Simulation summary

According to r²SCAN+rVV10, Co on B's site in h-BN in P63/mmc has a distance from the Co atom to its nearest neighbour, N (charge +1) of 1.76 Å, a displacement of the Co atom from the lattice site (charge +1) of 1.00 Å, a distance from the Co atom to its nearest neighbour, N (charge -1) of 1.86 Å, a displacement of the Co atom from the lattice site (charge -1) of 1.25 Å, a distance from the Co atom to its nearest neighbour, N (charge -2) of 1.89 Å and a displacement of the Co atom from the lattice site (charge -2) of 1.32 Å.